scalar-relativistic r²SCAN gives an isolated neutral Be–Ag atom pair (lowest-lying electronic state obtained) a highest occupied orbital energy (0.4 Å apart) of -3.94 eV, a highest occupied orbital energy (0.45 Å apart) of -4.04 eV, a highest occupied orbital energy (0.5 Å apart) of -4.12 eV, a highest occupied orbital energy (0.6 Å apart) of -4.20 eV, a highest occupied orbital energy (0.7 Å apart) of -4.11 eV and a highest occupied orbital energy (0.8 Å apart) of -3.76 eV. scalar-relativistic r²SCAN gives an isolated neutral Cl–Sn atom pair (lowest-lying electronic state obtained) a highest occupied orbital energy (2 Å apart) of -3.74 eV and a highest occupied orbital energy (2.2 Å apart) of -4.06 eV. scalar-relativistic r²SCAN predicts that an isolated neutral K–Ca atom pair (lowest-lying electronic state obtained) has a highest occupied orbital energy (0.5 Å apart) of -3.35 eV, a highest occupied orbital energy (0.6 Å apart) of -4.80 eV, a highest occupied orbital energy (0.7 Å apart) of -5.61 eV, a highest occupied orbital energy (0.8 Å apart) of -4.98 eV, a highest occupied orbital energy (0.9 Å apart) of -4.30 eV and a highest occupied orbital energy (1 Å apart) of -3.85 eV. scalar-relativistic r²SCAN gives an isolated pair of neutral Ca and Au atoms (lowest electronic state found) a highest occupied orbital energy (0.7 Å apart) of -2.83 eV, a highest occupied orbital energy (0.8 Å apart) of -2.66 eV, a highest occupied orbital energy (0.9 Å apart) of -2.72 eV, a highest occupied orbital energy (1 Å apart) of -2.82 eV, a highest occupied orbital energy (1.1 Å apart) of -2.85 eV and a highest occupied orbital energy (1.2 Å apart) of -2.82 eV. scalar-relativistic r²SCAN predicts that an isolated neutral C–W atom pair (lowest-lying electronic state obtained) has a highest occupied orbital energy (0.5 Å apart) of -2.91 eV, a highest occupied orbital energy (0.6 Å apart) of -3.69 eV, a highest occupied orbital energy (0.7 Å apart) of -3.89 eV, a highest occupied orbital energy (0.8 Å apart) of -3.49 eV, a highest occupied orbital energy (0.9 Å apart) of -4.05 eV and a highest occupied orbital energy (1 Å apart) of -3.97 eV. scalar-relativistic r²SCAN predicts that an isolated pair of neutral Se and W atoms (lowest electronic state found) has a highest occupied orbital energy (0.8 Å apart) of -4.29 eV, a highest occupied orbital energy (0.9 Å apart) of -4.42 eV, a highest occupied orbital energy (1 Å apart) of -4.53 eV, a highest occupied orbital energy (1.1 Å apart) of -4.61 eV, a highest occupied orbital energy (1.2 Å apart) of -4.53 eV and a highest occupied orbital energy (1.3 Å apart) of -4.60 eV. scalar-relativistic r²SCAN gives an isolated neutral Fe–Re atom pair (lowest-lying electronic state obtained) a highest occupied orbital energy (0.7 Å apart) of -4.86 eV, a highest occupied orbital energy (0.8 Å apart) of -4.54 eV, a highest occupied orbital energy (0.9 Å apart) of -4.46 eV, a highest occupied orbital energy (1 Å apart) of -3.66 eV, a highest occupied orbital energy (1.1 Å apart) of -3.70 eV and a highest occupied orbital energy (1.2 Å apart) of -3.76 eV. scalar-relativistic r²SCAN gives an isolated neutral He–Si atom pair (lowest-lying electronic state obtained) a highest occupied orbital energy (0.25 Å apart) of -6.87 eV, a highest occupied orbital energy (0.3 Å apart) of -6.91 eV, a highest occupied orbital energy (0.35 Å apart) of -7.10 eV, a highest occupied orbital energy (0.4 Å apart) of -6.68 eV, a highest occupied orbital energy (0.45 Å apart) of -6.27 eV and a highest occupied orbital energy (0.5 Å apart) of -6.03 eV. scalar-relativistic r²SCAN gives an isolated neutral Cl–Bi atom pair (lowest-lying electronic state obtained) a highest occupied orbital energy (1.3 Å apart) of -3.90 eV, a highest occupied orbital energy (1.4 Å apart) of -3.97 eV, a highest occupied orbital energy (1.5 Å apart) of -4.05 eV, a highest occupied orbital energy (1.6 Å apart) of -4.16 eV, a highest occupied orbital energy (1.8 Å apart) of -4.44 eV and a highest occupied orbital energy (2 Å apart) of -4.78 eV. scalar-relativistic r²SCAN predicts that an isolated pair of neutral C and Ar atoms (lowest electronic state found) has a highest occupied orbital energy (1.4 Å apart) of -4.92 eV, a highest occupied orbital energy (1.5 Å apart) of -5.02 eV, a highest occupied orbital energy (1.6 Å apart) of -5.13 eV, a highest occupied orbital energy (1.8 Å apart) of -5.38 eV, a highest occupied orbital energy (2 Å apart) of -5.64 eV and a highest occupied orbital energy (2.2 Å apart) of -5.88 eV. scalar-relativistic r²SCAN gives an isolated pair of neutral Fe and Pb atoms (lowest electronic state found) a highest occupied orbital energy (2.4 Å apart) of -4.36 eV. scalar-relativistic r²SCAN predicts that an isolated pair of neutral Ne and Mg atoms (lowest electronic state found) has a highest occupied orbital energy (1.4 Å apart) of -4.12 eV, a highest occupied orbital energy (1.5 Å apart) of -4.13 eV, a highest occupied orbital energy (1.6 Å apart) of -4.16 eV, a highest occupied orbital energy (1.8 Å apart) of -4.23 eV, a highest occupied orbital energy (2 Å apart) of -4.32 eV and a highest occupied orbital energy (2.2 Å apart) of -4.43 eV.